HSE06 hybrid DFT run on w-Al0.75Sc0.25N with 4.17% As on the anion sublattice, relaxed lattice parameters and positions (zero stress), one Al36Sc12N46As2 SQS, no configurational averaging (remark: this method missed its lab check) finished: calculated band gap (counting any defect levels) = 3.62 eV
HSE06 hybrid DFT run on MgAl2O4 spinel [No. 227], arsenic interstitial defect (As_{i}) (remark: a lower state may be missing; the guest may have taken a host atom's site; the host's gap may be too narrow; this method missed its lab check) finished: transition level ε(-/3-) measured from the VBM = 5.52 eV, transition level ε(-/3-) measured down from the CBM = 1.66 eV
r2SCAN meta-GGA run on V_O defect in the interface region of a-Al2O3 on a-SiO2, at a depth of 4.4 Å in amorphous Al2O3 from interface 1, 3-fold coordinated by Al (remark: one site in one model; not converged with the cell's size; a lower structure may be missing; the same calculation in HSE06 missed its lab check) finished: (+2/0) charge transition level above the VBM of amorphous Al2O3 = 2.79 eV
r²SCAN+rVV10 run on supported Rh_4 cluster on a single layer of WS2, no chemical reaction with the support (remark: this method missed its lab check) finished: energy of the heaped or upright form less the flat-lying form = -0.70 eV
r2SCAN meta-GGA run on heavily Si-doped GaN (P6₃mc) at a doping level of 6.1×10²⁰ cm⁻³ (1.39% of Ga replaced), without spin-orbit coupling, periodic arrangement of neutral dopant atoms, undoped bulk r2SCAN cell dimensions (remark: not checked against measurements) finished: electron Fermi energy referenced to the conduction band edge = 0.962 eV
ωB97M-V//ωB97X-D3(BJ) run on gaseous SbO(OH), name: hydroxooxoantimony finished: energy change of the cation on relaxation from the neutral geometry = -0.34 eV, ΔE_relax (anion, neutral geometry → anion geometry) = -0.19 eV
r²SCAN+rVV10 + transition-state theory with a kT/h prefactor run on V_O near the Si4O5N2/Si(001) interface, 0.3 Å into the amorphous Si4O5N2 from interface 1, total charge 0, reaction: Si-Si + H2 → Si-H + H-Si (remark: one path at one site in one model; not checked against measurements) finished: log10 of the forward rate constant (s⁻¹) from the ZPE-corrected barrier at 125 °C = -4.6, log10 of the forward rate constant (s⁻¹) from the ZPE-corrected barrier at 400 °C = 2.8, base-10 logarithm of the reverse rate constant (s⁻¹) including zero-point energy at 125 °C = -13.4, base-10 logarithm of the reverse rate constant (s⁻¹) including zero-point energy at 400 °C = -2.4
HSE06 hybrid DFT run on cubic SrPdSi [No. 198], after r2SCAN structural relaxation finished: Fermi velocity averaged over the Fermi surface = 6.29 ×10⁵ m/s
scalar-relativistic r²SCAN run on isolated neutral Zn–Sb atom pair, most stable electronic state found finished: E_HOMO at R = 0.3 Å = -2.85 eV, E_HOMO at R = 0.35 Å = -3.11 eV, E_HOMO at R = 0.4 Å = -5.32 eV, E_HOMO at R = 0.45 Å = -1.67 eV, E_HOMO at R = 0.5 Å = -2.40 eV, E_HOMO at R = 0.6 Å = -2.35 eV
r2SCAN meta-GGA run on amorphous 10:1:1 indium-gallium-zinc oxide, O atom (bonded to 3 In; 2.53 Å from the defect) at an O vacancy holding two H (charge +2; as one H on metal and a hydroxyl; the missing O was bonded to 3 In; nearest metals In at 1.8 Å, In at 2.3 Å, In at 2.3 Å, In at 3.2 Å and In at 3.6 Å) (remark: such values missed their lab check; a learned potential made the glass) finished: ¹⁷O quadrupole coupling C_Q (eQV_zz/h) = 3.31 MHz, electric field gradient asymmetry parameter = 0.89
r2SCAN meta-GGA run on low-density amorphous structure of InGaZnO4 at 5.53 grams per cubic centimetre, O atom (bonded to 2 In and 1 Ga; 2.53 Å from the defect) at an O vacancy holding one H (charge -1; as H on metal; the missing O was bonded to 2 In and 1 Ga; nearest metals In at 1.4 Å, In at 2.1 Å, Ga at 2.7 Å, Ga at 3.2 Å and Zn at 3.2 Å) (remark: not checked against measurements; a learned potential made the glass; it may ionize in a larger cell; metals trap two of the electrons, and in HSE06 such forms are almost never as stable as charge +1; without the cell's charged background, about 0.2 eV higher per unit of positive charge; with the core hole its sign may differ) finished: O 1s binding energy shift in the initial-state approximation, relative to the O mean in the pristine film = -0.46 eV, ΔEB(O 1s, initial state) with respect to the same site in the defect-free cell = -0.08 eV
r²SCAN+rVV10 run on amorphous WO3 with an OH density of 4.1 nm⁻², as a model of native W oxide, reaction Hf(NMe2)4 → HfC8H24N4(H2)* (in which the surface's O-H bond parts, with what it took from the surface in brackets; Hf(NMe2)4 = tetrakis(dimethylamido)hafnium), 1.46 nm² surface unit cell (remark: one patch of a glass that a learned potential made) finished: length of the new N-H bond in the product (shorter of two) = 1.02 Å, length of the new N-H bond in the product (longer of two) = 1.03 Å